SnSTe (I212121), -2% uniaxial strain along [100] by HSE06 → theoretical lowest direct bandgap 1.830 eV, ΔE vs. the undeformed cell 0.767 meV atom⁻¹, stress along the uniaxial loading direction (positive for tension) -0.335 GPa
Al3BP3As (Pmm2), -1% biaxial strain in the (001) plane by PET-OMat-S (machine-learned potential) → isotropic average of the lattice thermal conductivity tensor at 300 K 31.23 W/m-K, direction-averaged lattice contribution to the thermal conductivity at 300 K with every element isotopically pure 31.33 W/m-K
LiAg4F5 (I4/m) by SevenNet-l3i5 (machine-learned potential) → lowest zone-center optical phonon frequency (negative if imaginary) -162.8 1/cm
ZnBeSe2 (#122) by r²SCAN+D3(BJ)-ATM → average ε∞ 6.003, zero-frequency electronic refractive index (directional average) 2.450, optical birefringence (extraordinary minus ordinary) -0.032
Sn3N4 (#62), constrained to the Zr3N4 lattice by r²SCAN (remark: without LO-TO splitting) → highest optical phonon frequency at Γ 735 1/cm
InGaNBi (#156) by PBEsol → volume per atom 21.9 Å3/atom
ordered CaMg0.5Zn0.5Ga2Al (#21) by r²SCAN+SOC → N(E) within ~0.4 eV of EF 0.219 states/eV per atom, ΔH_mix relative to CaMgGa2Al (I-4m2) and CaZnGa2Al (I-4m2) 6.123 meV atom⁻¹
Zn2TeCl2 (#12) by rVV10 → theoretical E_gap 0.00 eV
Zr3C (Immm) by MACE-MPA-0 (machine-learned potential) (remark: without LO-TO splitting) → highest optical phonon frequency at Γ 453 1/cm
ordered HgS0.75Se0.25 (#139), constrained to the Cd4S3Se lattice by PBEsol → N(E) within ~0.2 eV of EF 0.444 states/eV per atom
ZrMoS2SeTe (#1) by r²SCAN+D3(BJ) → average distance from Zr to its 6 nearest neighbors 2.650 Å
ordered SrTi0.5Zr0.5O3 (#12) by MACE-MPA-0 (machine-learned potential) → volume per atom 13.3 Å3/atom
CaZn3Se4 (#160) by M11-L → theoretical E_gap 1.86 eV
Cd3Hg2SeTe4 (I-4m2) by Stillinger-Weber (force field) → lowest zone-center optical phonon frequency (negative if imaginary) 35.60 1/cm
Sr2NaO2Br (R-3m) by SevenNet-l3i5 (machine-learned potential) → bulk modulus B0 42 GPa
Ge9Si5 (R3m) by PBEsol → ΔEf 0.01 eV/atom
TlTaF6 (#148) by PBEsol (remark: without LO-TO splitting) → highest optical phonon frequency at Γ 678 1/cm
Nb4VW3Al4 (#10) by SCAN (remark: doubtful: it includes the strain energy of another functional's geometry) → ΔEf -0.17 eV/atom
FrLiS (#63) by PBEsol → bulk modulus B0 14 GPa
TiTa2C2 (#71) by PBEsol → N(E) within ~0.2 eV of EF 0.481 states/eV per atom, Hill-averaged shear modulus GH 125.9 GPa, Hill-averaged Young's modulus 320.1 GPa, VRH Poisson's ratio 0.271, isotropic aggregate VP 5.893 km/s, polycrystalline shear wave velocity 3.303 km/s
Sn3GeS8 (P1) by PBEsol → isotropic aggregate VP 2.635 km/s, polycrystalline shear wave velocity 1.549 km/s, elastic-constant Debye temperature TD 171.2 K
Ba2WO5 (#62), +1.2% [100] uniaxial strain by r²SCAN → largest W–ligand distance in the first coordination shell 2.097 Å, average transverse strain -0.267 %
La2MnCo3Ge4 (C222) by r²SCAN → average distance from Co to its 4 nearest neighbors 2.388 Å
scheelite-type LuVO4 (#88), +0.5% biaxial strain parallel to (110) by PET-MAD-S 1.6 (machine-learned potential) → ΔE vs. the undeformed cell 0.420 meV atom⁻¹, mean in-plane stress (negative in compression) 1.175 GPa
Mo6RuAl (#200) by HSE12s (remark: doubtful: the average over energy may be far from the value at the Fermi level itself, and can even change the other way) → N(E) within ~0.2 eV of EF 0.974 states/eV per atom
ordered ZnS0.4Se0.6 (#44), -2.4% [010] uniaxial strain by Stillinger-Weber (force field) → volume per atom 21.5 Å3/atom
Ta2V4C3 (P3m1) by PBEsol → lowest zone-center optical phonon frequency (negative if imaginary) 60.17 1/cm
ordered Cs0.5K0.5InCl3 (#146) by r²SCAN (remark: doubtful: the cell and its end members may not have kept one structure) → ΔH_mix relative to KInCl3 (R3) and CsInCl3 (R3) 5.609 meV atom⁻¹
LaIrAs (I41md), +2% biaxial strain in the (100) plane, other dimensions held by vdW-DF-C09 → N(E) within ~0.2 eV of EF 0.593 states/eV per atom
BaPt2Au3 (#65) by optPBE-vdW → ΔEf -0.55 eV/atom
ordered Cd0.5Hg0.5S (#156) by SevenNet-0 (machine-learned potential) → ΔEf -0.38 eV/atom
Cs2K2OI2 (#139) by LDA → elastic stiffness coefficient c33 30.81 GPa, elastic stiffness coefficient c44 0.68 GPa, VRH Poisson's ratio 0.362